## tetragonal lutetium digermanate, chlorine interstitial defect
r2SCAN, against HSE06's band edges results
EC − ED: 3.10 eV
EA − EV: 2.54 eV
deepest defect level measured from the nearest band edge: 2.54 eV

## tetragonal Ga4BeCo5 (P4/mmm, No. 123), (110)-oriented surface
DFT-r2SCAN results
workfunction: 4.92 eV

## tetragonal Ir4Sc4Ba (P4/nmm, No. 129)
DFT-r2SCAN results
mass density: 9.71 g/cm^3
signed distance to the hull of all other phases (positive above): 60 meV per atom
cohesive energy Ec: 6.12 eV atom⁻¹
DOS at the Fermi level: 0.32 per eV per atom

## tetragonal Al6Co2MgO12 (I41/amd, No. 141), neutral vacant oxygen site, O-rich limit
r2SCAN+U+rVV10 results
E_form: 6.69 eV

## orthorhombic Ti3K5ON5 (Ima2, No. 46)
DFT-r2SCAN results
shear modulus G: 20 GPa
tensile modulus: 53 GPa

## Fe2TaSi (Fm-3m)
DFT-r2SCAN results
mass density: 10.73 g/cm^3
signed distance to the hull of all other phases (positive above): 107 meV per atom
cohesive energy Ec: 5.78 eV atom⁻¹
DOS at the Fermi level: 0.26 per eV per atom

## trigonal Os2ThP2 (P3221, No. 154)
DFT-HSE06 results
computed band gap: 0.65 eV

## trigonal Mg5TeSe3S (P3m1, No. 156)
DFT-r2SCAN results
mass density: 4.10 g/cm^3
signed distance to the hull of all other phases (positive above): 57 meV per atom
cohesive energy Ec: 3.51 eV atom⁻¹

## monoclinic SnZn2SiN4 (Pc, No. 7)
DFT-r2SCAN results
mass density: 5.88 g/cm^3
signed distance to the hull of all other phases (positive above): 12 meV per atom
cohesive energy Ec: 4.27 eV atom⁻¹

## CaBe2Ge2-type Ni2LaAs2
DFT-r2SCAN results
computed band gap: 0.00 eV

## Cs2HgSnSe4 (P-1)
r2SCAN+rVV10 results
formation energy per atom: -0.88 eV atom⁻¹

## monoclinic Nb3TlO8 (P21/m, No. 11)
DFT-r2SCAN results
formation energy per atom: -2.66 eV atom⁻¹

## hexagonal BiAuPd (P63/mmc, No. 194), (10-11)-oriented surface
r2SCAN+rVV10 results
remark: perhaps lowered by a distortion
surface formation energy: 0.71 J/m^2

## monoclinic MoTa2K2TeO12 (C2, No. 5)
DFT-HSE06 results
V/N: 15.2 Å3/atom

## monoclinic NbTi8Al15O40 (Pm, No. 6), ISPIN = 1
DFT-HSE06 results
V/N: 10.3 Å3/atom

## cubic KSbO3 (potassium metaantimonate) (Pm-3m, No. 221)
DFT-r2SCAN results
mass density: 5.57 g/cm^3
cohesive energy Ec: 4.08 eV atom⁻¹
DOS at the Fermi level: 0.035 per eV per atom

## trigonal IrNa2N (P3112, No. 151)
DFT-r2SCAN results
computed band gap: 0.00 eV

## orthorhombic Ti4O (Pmmm, No. 47)
DFT-r2SCAN results
shear modulus G: 96 GPa
tensile modulus: 237 GPa

## LaThSc2Ge2 (P4/mmm)
DFT-r2SCAN results
V/N: 25.3 Å3/atom

## orthorhombic ZrHf2Si2Se (Pmmn, No. 59)
DFT (LDA) results
B0: 137 GPa

## Ti3CuC2 (P63/mmc), no spin
DFT-r2SCAN results
formation energy per atom: -0.66 eV atom⁻¹

## trigonal Pa2InO6 (P-3m1, No. 164)
r2SCAN+rVV10 results
B0: 125 GPa

## orthorhombic Al5Co6Mn (Cmmm, No. 65)
DFT-r2SCAN results
B0: 179 GPa

## orthorhombic ScYLu2C3 (P2221, No. 17)
r2SCAN+rVV10 results
formation energy per atom: -0.52 eV atom⁻¹